Calculated properties

When Ta at the Σ5 (001) twist grain boundary in fcc Rh (one solute atom per 0.72 nm²) is calculated with r2SCAN (remark: not checked against measurements), the surface binding energy of the solute relative to a substitutional site in bulk Rh, negative for binding, at the most stable site on either fracture surface is -0.42 eV.
When Ru at the Rh(111)/TiN(111) coincidence interface with Ti-terminated TiN (one solute atom per 1.00 nm², matched at 16:13 surface cells, rotated by 13.9°, TiN strained by -0.4% and -0.4%) is calculated with r2SCAN (remark: not checked against measurements; an idealized interface, with no sites tried inside the TiN; the conductor would break within itself first), the E_seg^FS, solute from a bulk substitutional site in Rh to the Rh fracture surface (negative = binding) is -0.11 eV.